Simulation summary

formula  symmetry  method  ΔEf [eV/atom]
ScRuSi  P-62m  DFT (PBE)  -0.91